DFT results

r²SCAN predicts that MgCu2-type LaCo₂ has a cell volume per atom of 16.4 Å3/atom.
PBEsol predicts that Pd₂NiTe₂ (space group Ibam, orthorhombic) has a cell volume per atom of 18.0 Å3/atom.
SevenNet-l3i5 (machine-learned potential) predicts that Mg₂CdAg₃Cu₂ (space group C222, orthorhombic) has a cell volume per atom of 17.0 Å3/atom.
MACE-MPA-0 (machine-learned potential) predicts that Ca₂Ta₂NiPd₁₁ (space group I4/mmm, tetragonal) has a cell volume per atom of 16.4 Å3/atom.
PBEsol predicts that CuInSn (space group P4₂/mmc, tetragonal) has a cell volume per atom of 21.0 Å3/atom.
PBEsol gives MgIn2SnO6 (space group R3) a cell volume per atom of 12.0 Å3/atom.
PBEsol predicts that HfPt₆Ag (space group P4/mmm, tetragonal) has a cell volume per atom of 15.5 Å3/atom.
SOGGA gives Ba2SiGe3 (space group Imm2) a cell volume per atom of 26.1 Å3/atom.
r²SCAN gives MgSc₂Zn (space group P4/mmm, tetragonal) a cell volume per atom of 20.9 Å3/atom.
r²SCAN+D4 gives Po₃Bi₂ (space group R-3m, rhombohedral) a cell volume per atom of 37.0 Å3/atom.
HSE06 predicts that lithium silicofluoride (Li₂SiF₆) (space group P321, trigonal) has a cell volume per atom of 9.9 Å3/atom.
r²SCAN+D3(BJ)-ATM gives V₃Mo₂Ru (space group Cmmm, orthorhombic) a cell volume per atom of 13.9 Å3/atom.